Simulation summary

We ran DFT (PBEsol) on Fe3Ag3O4 (space group R-3m) (on the lattice of Ag3Au3O4) and found that its magnetic moment per atom is 1.10 μB per atom.
We ran optB86b-vdW on tetragonal Sr2Fe2OS2Cl2 (space group No. 139) (ε_[001] = -2%, uniaxial) and found that its magnetic moment per atom is 0.89 μB per atom.
We ran HISS on rhombohedral lanthanum cobalt nickel oxide (La2CoNiO6) (space group No. 148) and found that its magnetic moment per atom is 0.30 μB per atom.
We ran DFT (r2SCAN) on Ti3Cr2Si2C7 (space group R3m) and found that its magnetic moment per atom is 0.28 μB per atom.
In experiments on ZnMnF6 (R-3), the saturation moment per atom is 0.359 μB (LiSbF6 type, 4.2 K, magnetization vs 1/H). When rhombohedral zinc manganese fluoride (ZnMnF6) (space group No. 148) is calculated with DFT (PBEsol), the magnetic moment per atom is 0.38 μB per atom.
We ran HISS on MgVO3 (space group Cmcm) (+1.6% biaxial strain in the (100) plane, other dimensions held) and found that its magnetic moment per atom is 0.20 μB per atom.
When FeMo5Ge2 (space group P-4m2) is calculated with hybrid DFT (HSE06), the magnetic moment per atom is 0.34 μB per atom.
We ran SOGGA11 on rhombohedral barium chromium fluoride (BaCrF6) (space group No. 166) (at p = 8 GPa) and found that its magnetic moment per atom is 0.25 μB per atom.
We ran PBEsol+SOC on ZnMnSn (space group P4/nmm) (remark: not the ground state) and found that its magnetic moment per atom is 0.95 μB per atom.
When CdAg2VS4 (space group I-4) is calculated with DFT (r2SCAN), the magnetic moment per atom is 0.12 μB per atom.
When cubic intermetallic CrAu3 (space group No. 221) is calculated with DFT (PBEsol), the magnetic moment per atom is 1.14 μB per atom.
We ran vdW-DF on trigonal lead iron niobium oxide (Pb3FeNb2O9) (space group No. 164) and found that its magnetic moment per atom is 0.27 μB per atom.